Ca5Cu2Au (I4/mcm)
functional: r²SCAN
electric field gradient V$_{zz}$ at Au: -14.2 ×10²¹ V/m²
EFG asymmetry parameter η at the Au site: 0.00
Au quadrupolar coupling constant C$_{Q}$ (absolute value): 188 MHz
highest nuclear quadrupole resonance frequency of gold: 93.9 MHz

Mg2MnTcN4 (P2)
functional: r²SCAN shifted to the HSE06 gap
calculated absorption edge offset above E$_{g}$: 0.45 eV
direct-transition absorption onset at α = 10 × 10⁴ cm⁻¹: 1.57 eV
direct-transition absorption coefficient α(589 nm): 47 per μm
theoretical maximum power conversion efficiency of a 0.5 μm thick solar cell from direct absorption: 19.7 %

La2TiZnAs2O2 (P-4m2)
functional: r²SCAN with spin–orbit coupling
orbital contribution to the Ti magnetic moment with spins oriented along the c axis: -0.028 μ_B

rhombohedral BaZn$_{3}$V$_{2}$O$_{8}$(OH)$_{2}$ (R$\bar{3}$m), missing hydrogen atom
functional: HSE
remark: further charges may be stable; By its imaginary polar vibration the perfect crystal would distort at 0 K, and these numbers are for the undistorted form
(+2/-1) thermodynamic transition level above the valence band edge: 1.14 eV
(+2/-1) thermodynamic transition level below the conduction band edge: 3.52 eV

chalcopyrite Ga$_{0.5}$Al$_{0.5}$As, aluminum interstitial
functional: HSE
(+3/+1) thermodynamic transition level above the valence band edge: 0.31 eV
(+3/+1) thermodynamic transition level below the conduction band edge: 1.77 eV

LaMn2C2 (Fddd)
functional: r²SCAN with spin–orbit coupling
Mn orbital magnetic moment (spin quantization axis along b): 0.005 μ_B
orbital moment per Mn atom (M ∥ a): 0.000 μ_B

NbIr2Te6 (C2/m)
functional: r²SCAN+rVV10
electric field gradient V$_{zz}$ at Ir: 9.07 ×10²¹ V/m²
EFG asymmetry parameter η at the Ir site: 0.50
Ir quadrupolar coupling constant C$_{Q}$ (absolute value): 179 MHz
highest nuclear quadrupole resonance frequency of iridium: 93.1 MHz

tetragonal PtAuZn$_{2}$ (I4/mmm)
functional: r²SCAN
electric field gradient V$_{zz}$ at Pt: 7.26 ×10²¹ V/m²
EFG asymmetry parameter η at the Pt site: 0.00
electric field gradient V$_{zz}$ at Au: 17.1 ×10²¹ V/m²
EFG asymmetry parameter η at the Au site: 0.00
Au quadrupolar coupling constant C$_{Q}$ (absolute value): 226 MHz
highest nuclear quadrupole resonance frequency of gold: 113 MHz